DFT (r2SCAN) gives trigonal BrClH2O2PbSr (#156) (superlattice period 2 + 2) a formation energy of -1.76 eV/atom.
rSCAN gives rhombohedral MoNbSe4 (#160) (superlattice period 1 + 1) a computed band gap of 0.00 eV.